First-principles data

Crystal; Case; Functional; Remark; Result
Re2/MoS2 monolayer, freestanding, with 1 in 16 top S atoms vacant; lowest-lying isomer found, unreacted with the support; r2SCAN+rVV10; "this method missed its lab check; each separated part has a vacancy of its own; rests on an intact structure that is metastable against reacting with the surface; the flat form isn't level"; "binding energy per atom against isolated adatoms (positive if bound) -0.14 eV; energy to detach one atom as an isolated adatom -0.28 eV"
4-atom Ag cluster on β-Si3N4(10-10) with 4.5 NH2 and 4.5 NH per nm²; lowest-lying isomer found, unreacted with the support; r2SCAN+rVV10; this method missed its lab check; "binding energy per atom against isolated adatoms (positive if bound) 1.25 eV; energy per atom relative to the bulk metal 1.20 eV; binding energy per atom against free atoms (positive if bound) 1.97 eV; energy to split into adsorbed clusters of 2 and 2 atoms 0.66 eV"
Re_5/θ-TaN(0001)-Ta (clean surface, Ta-terminated); lowest-lying isomer found, unreacted with the support; RPBE; "the same calculation in r2SCAN+rVV10 missed its lab check; a larger cell may hold a lower, longer shape"; "binding energy per atom against isolated adatoms (positive if bound) 0.07 eV; energy to detach one atom as an isolated adatom 0.06 eV; energy per atom relative to the bulk metal 0.73 eV; binding energy per atom against free atoms (positive if bound) 6.32 eV; energy to split into adsorbed clusters of 3 and 2 atoms 0.61 eV"
cluster of 4 Mo atoms on the bare GaN(10-10) surface; lowest-lying isomer found, unreacted with the support; GGA-PBEsol; "the same calculation in r2SCAN+rVV10 missed its lab check; the intact adatom is only metastable; rests on an intact structure that is metastable against reacting with the surface"; "binding energy per atom against isolated adatoms (positive if bound) 1.51 eV; energy to detach one atom as an isolated adatom 2.15 eV"
cluster of 4 Mg atoms on a MoTe2 monolayer; lowest-lying isomer found, unreacted with the support; r2SCAN+rVV10; this method missed its lab check; "binding energy per atom against isolated adatoms (positive if bound) 0.40 eV; energy per atom relative to the bulk metal 1.07 eV; binding energy per atom against free atoms (positive if bound) 0.75 eV; energy to split into adsorbed clusters of 2 and 2 atoms 0.84 eV"
cluster of 2 Cu atoms on the bare GaAs(110) surface; lowest-lying isomer found, unreacted with the support; HSE06+D3(BJ)//r2SCAN+rVV10; "the same calculation in r2SCAN+rVV10 missed its lab check; the intact adatom is only metastable"; "binding energy per atom against isolated adatoms (positive if bound) 0.61 eV; energy to detach one atom as an isolated adatom 1.23 eV"
6-atom Mg cluster on α-SiO2(101) (cristobalite) with a surface F density of 4.9 nm⁻²; lowest-lying isomer found, unreacted with the support; GGA-PBEsol; the same calculation in r2SCAN+rVV10 missed its lab check; "binding energy per atom against isolated adatoms (positive if bound) 0.47 eV; energy to detach one atom as an isolated adatom 0.61 eV; energy per atom relative to the bulk metal 1.19 eV; binding energy per atom against free atoms (positive if bound) 0.52 eV; energy to split into adsorbed clusters of 4 and 2 atoms 0.95 eV; energy to split into adsorbed clusters of 3 and 3 atoms 1.53 eV"
2-atom Co cluster on H-passivated Si(111) with one H per surface Si atom; lowest energy found, reactions with the surface allowed; GGA-PBEsol; "the same calculation in r2SCAN+rVV10 missed its lab check; an atom lies within the surface; the lowest form lies wholly beneath the top layer; it reacts with the surface, and a lower structure may well be missing"; "binding energy per atom against isolated adatoms (positive if bound) 0.22 eV; energy per atom relative to the bulk metal 0.97 eV"
2-atom Zn nanocluster on a single-layer 1T-PtSe2 nanosheet; lowest-lying isomer found, unreacted with the support; HSE06+D3(BJ)//r2SCAN+rVV10; the same calculation in r2SCAN+rVV10 missed its lab check; "binding energy per atom against isolated adatoms (positive if bound) 0.13 eV; energy to detach one atom as an isolated adatom 0.26 eV; binding energy per atom against free atoms (positive if bound) 0.46 eV"
a 5-atom Fe cluster on hydroxylated monoclinic HfO2(-111), with 2.3 terminal OH and 2.3 bridging OH per nm²; lowest form found, unreacted with the surface; GGA-PBEsol; "the same calculation in r2SCAN+rVV10 missed its lab check; rests on an intact structure that is metastable against reacting with the surface; a cluster reacted with the surface in this method; the flat form isn't level"; "binding energy per atom against isolated adatoms (positive if bound) 1.49 eV; energy per atom relative to the bulk metal 2.03 eV; binding energy per atom against free atoms (positive if bound) 3.63 eV; energy to split into adsorbed clusters of 3 and 2 atoms 2.27 eV"
cluster of 5 Mn atoms on the bare TaC(100) surface; lowest-lying isomer found, unreacted with the support; GGA-PBEsol; the same calculation in r2SCAN+rVV10 missed its lab check; "binding energy per atom against isolated adatoms (positive if bound) 0.97 eV; energy to detach one atom as an isolated adatom 0.86 eV; binding energy per atom against free atoms (positive if bound) 3.58 eV; energy to split into adsorbed clusters of 3 and 2 atoms 1.75 eV"
Mn cluster with 3 atoms on Ag(111); lowest-lying isomer found, unreacted with the support; RPBE; the same calculation in r2SCAN+rVV10 missed its lab check; "binding energy per atom against isolated adatoms (positive if bound) 0.39 eV; energy to detach one atom as an isolated adatom 0.84 eV; binding energy per atom against free atoms (positive if bound) 1.80 eV"